DFT results

PBE0 predicts that a Ta_Hf-Sc_Hf pair in HfO2 (hafnium oxide) (Pca21) has an E(+1/0) - E_VBM of 0.95 eV, an E(0/−1) - E_VBM of 5.22 eV and an E(−1/−2) - E_VBM of 5.78 eV.